Relaxed structures from a DFT study of the aqueous cleavage of the Si-O bond of Si(OSiH3)2(OH)-OSiH3 (a cluster model of SiO2) by HF; 3 further explicit waters

They can include metastable forms and fragments. Learned potentials proposed many of the starting structures.

The reactants' complex (1 F, 17 H, 7 O and 4 Si atoms, singlet), relaxed in B3LYP-D4 in a continuum of water:
29
pbc="F F F"
O 0.556 -1.788 0.071
Si 0.544 -0.44 -0.851
O -0.527 0.636 -0.28
Si -1.962 1.426 -0.46
O 2.012 0.249 -0.852
Si 2.866 1.621 -0.509
O 0.121 -0.903 -2.341
Si 0.183 -0.685 -3.974
F 1.849 -1.352 2.352
O -1.965 -2.296 1.209
O -1.922 -0.067 2.787
O 0.625 0.588 2.993
H 1.068 -1.736 0.915
H -2.025 2.028 -1.814
H -2.03 2.488 0.566
H -3.089 0.479 -0.292
H 2.384 2.199 0.77
H 4.293 1.248 -0.395
H 2.683 2.606 -1.6
H 1.461 -0.032 -4.343
H 0.085 -2.014 -4.619
H -0.955 0.165 -4.395
H 1.324 -0.485 2.643
H -2.628 -2.212 0.507
H -1.101 -2.209 0.751
H -1.99 -0.889 2.237
H -2.304 -0.3 3.647
H -0.354 0.368 2.911
H 0.796 1.307 2.364
